| Formula | Symmetry | Case | measured | Method | Remark | Result |
|---|---|---|---|---|---|---|
| Nb2Ru | P-3m1 | (10-10) surface, 3.9 Å film | - | MS1 | - | work function 3.91 eV |
| tetragonal SnCuBa | P4/nmm | (100) surface, d_slab = 11.7 Å | - | BEEF-vdW | doubtful: it includes the strain energy of another functional's geometry | surface energy 0.56 J/m² |
| InAl5N5As | P3m1 | C substituting for N (site 1 of 5), 1 in 15 | - | vdW-DF3-opt1 | doubtful: it includes the strain energy of another functional's geometry | substitution energy 2.11 eV |
| tetragonal titanium orthosilicate (TiSiO4) | P-42_1m | (001) surface, d_slab = 5.7 Å | - | PBEsol | - | surface energy 0.76 J/m² |
| BiRu3O6 | R3 | neutral O vacancy (4-fold site), 30-atom cell, from the pure elements | - | r²SCAN | - | formation energy 2.58 eV |
| monoclinic InAgSeSO8 | Cm | - | - | r²SCAN | - | bulk modulus 41 GPa |
| tetragonal AlGa2Co3 | P4/mmm | (110) surface, d_slab = 8.0 Å | - | r²SCAN | - | work function 4.94 eV |
| Ca2MnI6 | - | Br substituting for I in a sheet, 1 in 24 | - | HSEsol | - | calculated widest gap near the Fermi level 4.231 eV; calculated gap between filled and empty levels 4.231 eV; net spin moment of the cell 20 μB; largest spin moment on one atom 4.559 μB |
| PtSi4P4 | P1 | - | - | HSE06 | - | calculated widest gap near the Fermi level 0.398 eV; calculated gap between filled and empty levels 0.398 eV |
| tetragonal ordered Mg0.8Zn0.2Se | I-4m2 | (100) surface, d_slab = 8.3 Å | - | PET-OMat-S (machine-learned potential) | - | surface energy 0.41 J/m² |
| tetragonal Cu2Au | I4/mmm | (110) surface, d_slab = 6.5 Å | - | WC | - | density of states within about 0.2 eV of the Fermi level 0.260 states/eV per atom |
| hexagonal AlCrTiC | P-6m2 | (11-20) surface, d_slab = 7.3 Å | - | LDA | - | calculated band gap 0.00 eV |
| trigonal SbTeCl | P3m1 | atomically thin sheet, N = 2 layers | - | PBEsol+D3(BJ) | - | hole mass (harmonic mean over directions) 1.166 m_e |
| monoclinic GaInNAs | Cm | neutral O(i), 32-atom supercell, referenced to the pure elements | - | HSE06 | doubtful: it includes the strain energy of another functional's geometry | formation energy -1.44 eV |
| rhombohedral RbICl6 | R-3m | - | - | AM05 | - | hole mass (harmonic mean over directions) 0.514 m_e |
| trigonal Sn2TiZr2Se10 | P3m1 | In(Sn) (site 1 of 2), substituted fraction x = 1/6 | - | PET-OMat-S+D3(BJ) (machine-learned potential) | - | substitution energy 0.39 eV |
| Hf2Zr3S7Se3 | Cm | sheet, 1 layer | - | r2SCAN+D3(BJ) | - | cleavage energy 0.33 J/m² |
| rhombohedral ZnCd2MgS4 | R3m | (11-20) surface, d_slab = 6.0 Å | - | GAM | doubtful: it includes the strain energy of another functional's geometry | surface energy 0.44 J/m² |
| La3In4Ge | I4/mcm | Tl substituting for In, 1 in 16 | - | MACE-MPA-0 (machine-learned potential) | - | substitution energy 0.19 eV |
| Mg14YSn | P-6m2 | neutral Mg vacancy (next to 10 Mg and 2 Y), 32-atom cell, from the pure elements | - | PBEsol | - | formation energy 1.24 eV |
| FeCo3 | R-3m | (11-20) surface, 3.7 Å film | - | HISS | - | calculated band gap 0.00 eV |
| Mg3Gd | Fm-3m | neutral Gd vacancy, 32-atom cell | - | MS0 | not the ground state; doubtful | density of states within about 0.4 eV of the Fermi level 0.453 states/eV per atom; spin polarisation near the Fermi level -2.79 %; net spin moment of the cell 37.53 μB; largest spin moment on one atom 7.240 μB |
| monoclinic germania | P2_1/c | (001) surface, d_slab = 4.4 Å | bulk GeO2 (rutile, P42/mnm): optical gap 5.35 eV (direct-allowed transition) | HISS | - | calculated band gap 4.47 eV |
| CsClF2 | R-3m | S substituting for Cl, 1 in 8 | - | vdW-DF | - | net spin moment of the cell 1 μB; largest spin moment on one atom 0.790 μB |
| tetragonal Al5AgSe8 | P-42m | - | - | r²SCAN | - | density 4.153 g/cm³; mean distance to the nearest neighbour 2.398 Å; lattice constant a 5.465 Å; lattice constant c 11.71 Å; mean distance from Al to its 4 nearest neighbours 2.411 Å |
| hexagonal ZnPtBa | P6_3/mmc | Sr(Ba), substituted fraction x = 1/8 | - | vdW-DF3-opt1 | doubtful | density of states within about 0.4 eV of the Fermi level 0.394 states/eV per atom |
| NiSn2F6 | - | atomically thin sheet | - | LDA+U | - | largest spin moment on one atom 1.732 μB |
| tetragonal AlPt6Mg | P4/mmm | - | - | r²SCAN | - | lattice constant a 3.911 Å; lattice constant c 7.807 Å |
| vanadium diselenide (VSe2) | - | I(Se) in a sheet, x_I = 4.17% | - | HISS | - | net spin moment of the cell 13 μB; largest spin moment on one atom 1.787 μB |
| Na3TeH | P63/mmc | Sb substituting for Te, 1 in 6 | - | r²SCAN | - | lattice constant a 6.672 Å; lattice constant c 5.509 Å; mean distance from the doped site to its 12 nearest neighbours 3.372 Å; change in volume per atom 0.709 % |
| hexagonal In2SrN2 | P6_3/mmc | (11-20) surface, d_slab = 3.5 Å | - | BEEF-vdW | - | ionization energy 3.25 eV |
| Zr2MnIr2NiAl2 | P-4m2 | neutral Al-on-Mn antisite, 32-atom cell, from the pure elements | - | r²SCAN | doubtful: a missing or small moment may come from starting with too little spin, or none | formation energy -0.45 eV |